Computed values

crystal; space group; theory; result
Pt3Si4; C2/m; r2SCAN; first-neighbor distance r(Pt–Si) 2.39 Å
Cd3TeO6; R-3; r2SCAN; "first-neighbor distance r(Te–O) 1.94 Å; first-neighbor distance r(Cd–O) 2.25 Å"
PbMo6Se8; R-3; r2SCAN; "first-neighbor distance r(Mo–Se) 2.51 Å; first-neighbor distance r(Pb–Se) 2.93 Å"
NiSi64; R-3m; r2SCAN; "first-neighbor distance r(Ni–Si) 2.31 Å; nearest-neighbour Si–Si distance 2.34 Å"